Task: estimate the PBE result for Cs2PtI6 (space group Fm-3m) (remark: doubtful).
Answer: directional harmonic mean hole mass ⟨1/mh*⟩⁻¹ 1.022 m0

Q: What does PBE give for ScNaF4 (space group #166) (+2.4% strain along [0001], no Poisson relaxation) (remark: doubtful)?
A: The directional harmonic mean hole mass ⟨1/mh*⟩⁻¹ is 3.008 m0.

Q: What does PBE give for LiAgH2 (space group #166)?
A: The directional harmonic mean hole mass ⟨1/mh*⟩⁻¹ is 0.139 m0.

Q: What does rev-vdW-DF2 give for ordered MoSe0.25Te1.75 (space group #156) (+0.5% equibiaxial strain in (0001))?
A: The directional harmonic mean hole mass ⟨1/mh*⟩⁻¹ is 1.444 m0, the energy relative to the unstrained structure is 0.531 meV per atom and the avg. in-plane stress (+ = tension) is 0.771 GPa.